Computed values

| compound | symmetry | case | expt. | method | computed widest DOS gap near the Fermi level EF [eV] | computed E_gap (HOMO-LUMO) [eV] |
|---|---|---|---|---|---|---|
| cubic Cu2O | Pn-3m, No. 224 | N_O center, doped with 25% nitrogen | undoped Cu2O (Pn-3m): band gap = 2.2 eV (direct) | LAK | 0.995 | 0.000 |